With HSE06 on r²SCAN+rVV10 geometries, we obtain for an unsupported (010) nanosheet comprising 6 cationic layers of m-ZrO2 (P21/c) (with 1 × (3 O replaced by 2 N) on each face per 27 Å² cell) (remark: not checked against measurements) a surface energy (mean of both faces, relative to the crystal and free NH3 and H2O at 0 K) of 4.62 J/m2, an E_form referenced to monoclinic P21/c bulk and free molecular NH3 and H2O at 0 K of 1289.0 meV per cation, a substitution energy relative to the bare film per 3 O replaced with 2 N, with NH3 as reactant and H2O as product (negative if favourable) of 5.566 eV, an abs(E_vac(top face) − E_vac(bottom face)) of 0.00 eV and a ΔIP vs. bare film (bulk VBM reference, mean of both surfaces) of 0.01 eV.
Calculations on a free-standing (-111) film of 5 cation layers cut from monoclinic (P21/c) HfO2 (2×1 cell, bare) with one-shot HSE06 on r²SCAN+rVV10 orbitals and geometries (remark: not checked against measurements) yield a surface energy (mean of both faces) of 1.13 J/m2 and an energy with respect to the bulk monoclinic (P21/c) phase of 307.5 meV per cation.